CsBiSiS₄ [P2₁/c] / r²SCAN+rVV10 / one-dimensional rms displacement of Cs atoms at 0 K 0.052 Å / one-dimensional rms displacement of Bi atoms at 0 K 0.038 Å / one-dimensional rms displacement of Si atoms at 0 K 0.050 Å / one-dimensional rms displacement of S atoms at 0 K 0.057 Å
SrTi2O5 [C2], at 300 K / r2SCAN / a-axis lattice thermal conductivity of a single 100 nm grain 1.4 W m⁻¹ K⁻¹ / grain-interior phonon thermal conductivity parallel to b at 100 nm grain size 2.5 W m⁻¹ K⁻¹ / single-grain lattice thermal conductivity κ_l (c axis, 100 nm grain) 1.5 W m⁻¹ K⁻¹
VSb₂Se₄ [C2/m], at T = 600 K / r²SCAN+rVV10 / 3rd-order/2nd-order force ratio in percent for thermal displacements with classical statistics 29 / percent of heat-carrying phonon scattering due to four-phonon processes 13 / 100 × κ_C/(κ_P + κ_C) 16
Sc₂Te₃ [Fddd] / r²SCAN + spin-orbit coupling (remark: The undoped crystal's own electrons and holes change the coefficient by 10 μV/K or more up to 10¹⁹ per cm³ at 300 K, up to 10²⁰ at 600 K and up to 10²⁰ at 900 K, and the second set's often at heavier doping and lower temperature too. Those values, of which some even have their sign reversed, hang on the overlap, and on giving electrons and holes the same relaxation time. r2SCAN can close a real gap. HSE06 gives these bands a gap of 0.26 eV) / σ_c/τ (undoped, 300 K) 2.7 ×10¹⁸ per Ω m s / σ_c/τ (undoped, 600 K) 5.8 ×10¹⁸ per Ω m s / σ_c/τ (undoped, 900 K) 9.5 ×10¹⁸ per Ω m s